First-principles data

gas-phase reaction H2O + Si(OCH3)(OSiH3)3 → CH3OH + Si(OH)(OSiH3)3, second reactant: a molecular model of a methoxy group; surface modeled: silica by ωB97M-V//ωB97X-D3(BJ) (remark: not checked against measurements) -> activation enthalpy at 298 K relative to the separated reactants on the singlet surface 79.0 kJ/mol
amorphous oxide of In and Zn in the atomic ratio 1:3, In atom (bonded to 6 O; 3.74 Å from the defect) at an O vacancy holding one H (charge -1; as H on metal; the missing O was bonded to 1 In and 3 Zn; nearest metals In at 1.4 Å, Zn at 1.8 Å, Zn at 2.1 Å, Zn at 2.7 Å and Zn at 3.3 Å) by r2SCAN (remark: such values missed their lab check, which had only other elements; a learned potential made the glass; it may ionize in a larger cell; metals trap two of the electrons, and in HSE06 such forms are almost never as stable as charge +1) -> C_Q (e²qQ/h) of ¹¹⁵In 70 MHz, η$_Q$ 0.67
amorphous oxide of In and Ga in the atomic ratio 1:1, O atom (bonded to 2 In and 1 Ga; 3.38 Å from the defect) at an O vacancy holding one H (charge -1; as H on metal; the missing O was bonded to 2 In and 1 Ga; nearest metals In at 1.8 Å, In at 2.1 Å, Ga at 2.1 Å, In at 3.7 Å and Ga at 3.7 Å) by LAK on r2SCAN geometries (remark: such values missed their lab check; a learned potential made the glass; metals trap two of the electrons, and in HSE06 such forms are almost never as stable as charge +1) -> ¹⁷O NMR quadrupolar coupling parameter C_Q 4.27 MHz
SiF(ads) on Mo(110), surface cell area 1.12 nm² by RPBE//rev-vdW-DF2 (remark: lies above a mixture of thinner and denser layers in rev-vdW-DF2) -> mean energy of formation per adspecies at a surface density of 5.3 nm⁻², relative to HF(g), SiH$_4$(g) and H$_2$(g) -2.15 eV
the reaction RhI3* → RhI2* + I* on Al/Rh-terminated RhAl(110) by harmonic transition-state theory on rev-vdW-DF2 (remark: this method missed its lab check on barriers) -> log10 k$_f$(200 °C) in s⁻¹ 11.4, log10 k$_f$(300 °C) in s⁻¹ 11.6, log10 k$_f$(400 °C) in s⁻¹ 11.7, log10(k$_{rev}$/s⁻¹) at 300 °C, per site at unit coverages 9.5, log10 of the fraction of gas-phase collisions with the surface that lead to reaction at 300 °C 0.0
gaseous Si(NC4H8)⁺, singlet, cation of: (pyrrolidino)silicon by ωB97X-D3(BJ) -> Si–N distance 1.634 Å
otherwise clean Si(001)-2×1, reaction SiHCl* → Si* + HCl(g) (elimination from an adsorbed fragment; the group's Cl leaves with one of its own H atoms) bridging the two atoms of one dimer (Si and Si), 2.36 nm² cell by HSE06-D3(BJ)//r2SCAN+rVV10 (remark: not checked against measurements) -> energy change of reaction, final state = separated products 2.67 eV
α-quartz SiO2 [P3221], As on Si's site next to interstitial F, charge -1, spin 1/2, about C1 symmetry, nucleus: O with 1 Si at 1.60 Å and 1 As at 1.86 Å, 1.86 Å from the atom with the most spin by r2SCAN on HSE06 geometries (remark: this charge is never the stable one) -> ¹⁷O NQCC -6.02 MHz, spin density integrated over the atom's Voronoi cell 0.131 electrons
aqueous oxidation of the Si-Si bond of SiH2(OH)-Si(GeH3)3 (a cluster model of SiGe) by HO2⁻, explicit solvation by 3 extra waters, 1 molar etchant, oxidation in more than one elementary step by ωB97M-V/SMD//B3LYP-D4 (remark: this method missed its lab check; the change with temperature is unreliable) -> activation free energy at 80 °C (largest rise from the reactants or any earlier minimum) 29.0 kJ/mol, per-bond log10 TST rate (rate in s⁻¹) for 1 M etchant at T = 80 °C 8.6
a-InGaZnO (In:Ga:Zn = 1:3:6), O atom (neighbours Zn at 1.88 Å (which has 3 O), Zn at 1.96 Å (4 O), Zn at 2.03 Å (4 O), Zn at 2.08 Å (4 O); 2.53 Å from the defect) with the most spin in its sphere at interstitial H (charge 0; as H on metal; nearest metals Zn at 1.7 Å, Zn at 1.7 Å, Zn at 2.8 Å, Zn at 3.0 Å and Zn at 3.1 Å) by LAK on r2SCAN geometries (remark: a learned potential made the glass; the structure isn't a minimum in HSE06; this form is never the stable one in HSE06) -> isotropic ¹⁷O hyperfine constant a$_{iso}$ -42.0 MHz, ¹⁷O hyperfine tensor eigenvalue closest to zero 0.0 MHz, ¹⁷O hyperfine tensor eigenvalue of second-largest magnitude 1.0 MHz, oxygen-17 principal hyperfine parameter A of largest magnitude -127 MHz
adsorbate-free anatase TiO$_2$(101), ordered monolayer of the thiol C6H6S (R-SH → RS* + H*, R = phenyl, H* on a surface anion) by rev-vdW-DF2 (remark: not checked against measurements; a small difference, which magnifies errors; at one density or more, protons moved, so the layer isn't quite the equation's product) -> reaction energy ΔE$_r$ per molecule inserted into the monolayer (from 2.58 to 3.45 molecules/nm², negative if downhill) -0.2 eV
gas-phase reaction AlHBr2 → AlHBr + Br by ωB97M-V//PBE0-D3(BJ) (remark: not checked against measurements) -> bond dissociation enthalpy, ΔH_298 418.4 kJ/mol, ΔG$_{rxn}$ at 298 K and 1 bar 378 kJ/mol, ΔG$_{rxn}$ at 500 K and 1 bar 351 kJ/mol, ΔG$_{rxn}$ at 700 K and 1 bar 324 kJ/mol
polar o-HfO$_2$ with 3.12% of the cations replaced by Be and 1.56% of the O sites left vacant as compensation, at zero stress, single quasirandom Hf$_{31}$BeO$_{63}$ supercell without domain walls, tensor axes: 1 long axis, 3 along P (P = 0 in fluorite) by PBEsol (remark: not checked against measurements) -> elastic modulus C11 360 GPa, elastic modulus C22 371 GPa, elastic modulus C33 360 GPa, elastic modulus C23 119 GPa, elastic modulus C13 111 GPa, elastic modulus C12 143 GPa
Rh_6/m-HfO$_2$($\bar{1}$11) (clean surface), unreacted adsorbed state by HSE06+D3(BJ)//r2SCAN+rVV10 (remark: the same calculation in r2SCAN+rVV10 missed its lab check) -> energy of the heaped or upright form less the flat-lying form -0.83 eV
CoSi [P2$_1$3, #198], suspended (100)-oriented film, 1.1 nm in thickness,, 20-atomic-layer slab, Co/Si termination on both sides, each cut 1.32 Å above the adjacent Co/Si layer by PBEsol on rescaled r2SCAN geometries (remark: functionals differ widely on its moments) -> density of states at the Fermi level 0.585 states/(eV atom)
AlN, complex of H in an interstitial position and an Al vacancy, charge -1, spin 1/2, about Cs symmetry, nucleus: Al with 4 N at 1.87 to 1.90 Å, 1.87 Å from the atom with the most spin by PBEsol on HSE06 geometries -> ²⁷Al C$_Q$ 3.75 MHz, spin density integrated over the atom's Voronoi cell 0.003 electrons
AlMe3 adsorbed on Ge(100)-(2×1), with one OH and one H on each dimer, and every OH on the same side of the row, molecular adsorption, coverage 0.78 nm⁻² by HSE06-D3//r2SCAN+rVV10 (remark: not checked against measurements; at best metastable, as a reacted form is lower in r2SCAN+rVV10) -> binding energy relative to ½ Al2Me6(g) (negative = more stable than the free dimer) -1.00 eV
amorphous oxide of Ga and Zn in the atomic ratio 2:1, Ga atom (neighbours O at 1.82, 1.84, 1.88 and 1.89 Å; nearest metal Zn at 3.06 Å; 4.66 Å from the defect) at an O vacancy (charge +1; the missing O was bonded to 2 Ga and 2 Zn; nearest metals Ga at 1.8 Å, Ga at 2.0 Å, Zn at 2.5 Å, Zn at 2.5 Å and Zn at 2.8 Å) by r2SCAN (remark: not checked against measurements; a learned potential made the glass; this method's Ga and In couplings were 30 to 70% too small in two measured radicals; the isotropic part lacks core polarization; this form is never the stable one in HSE06) -> ⁶⁹Ga isotropic hyperfine coupling constant 30.9 MHz, ⁶⁹Ga principal HFCC (smallest in magnitude) 30.1 MHz, ⁶⁹Ga hyperfine tensor eigenvalue of second-largest magnitude 30.1 MHz, ⁶⁹Ga HFC tensor principal value of greatest magnitude 32.6 MHz
gas-phase ion-pair formation e⁻ + GeMe(OH)3 → Ge(OH)3⁻ + CH3⁺ + e⁻ by B2GP-PLYP-D3(BJ)//ωB97X-D3(BJ) (remark: not checked against measurements) -> E$_{th}$ (thermochemical, 0 K) 10.77 eV
the aqueous reaction H2O + Ge(OH)(GeH3)(SiH3)2 → GeH4 + Ge(OH)2(SiH3)2, undissociated molecules at 1 mol/L in pure water, no explicit solvent by r2SCAN-D4/SMD//B3LYP-D4 (remark: checked against only a few measurements) -> Δ$_r$G(25 °C) -6.6 kJ/mol
the reaction SiBrI* → SiI* + Br* on Si-terminated Mo3Si(110) by harmonic transition-state theory on optB88-vdW//rev-vdW-DF2 (remark: the same calculation in rev-vdW-DF2 missed its lab check on barriers) -> log10 k$_f$(200 °C) in s⁻¹ 9.2, log10 k$_f$(300 °C) in s⁻¹ 9.9, log10 k$_f$(400 °C) in s⁻¹ 10.3, log10(k$_{rev}$/s⁻¹) at 300 °C, per site at unit coverages 10.1
one Mg atom on free-standing monolayer h-BN with a 21.8° tilt boundary of pentagons and heptagons, with N-N bonds, where it lands from above, in a periodic sheet of 96 atoms by r2SCAN+rVV10 (remark: the cell has a second, opposite boundary) -> highest occupied level relative to vacuum on the atom side -4.82 eV, LUMO energy relative to the vacuum level on the atom's side -2.08 eV
H-passivated Si$_{0.75}$Ge$_{0.25}$(001)-2×1, except at the reaction site, pseudomorphic to Si with −1.0% in-plane strain, reaction SiH2Cl2(g) → SiH2Cl* + Cl* (dissociative adsorption) at the two atoms of one dimer (bare Ge and bare Ge), 2.36 nm² surface cell by r2SCAN+rVV10 (remark: one random arrangement of the alloy) -> d(Si–Ge) at the TS (bond formed) 2.64 Å, d(Cl–Ge) at the TS (bond formed) 2.39 Å, d(Si–Cl) at the TS (bond cleaved) 2.33 Å, lower bound on the imaginary vibrational wavenumber of the transition state 90 cm⁻¹
R-stacked bilayer MoS$_2$ sliding from the AbA BcB to the AbA CaC configuration, under 0.5 GPa of vertical compressive stress, atomic planes lettered upward, capitals mark anions by LDA (remark: the same calculation in r2SCAN+rVV10 missed its lab check) -> FK-model width of a shear domain boundary 3.22 nm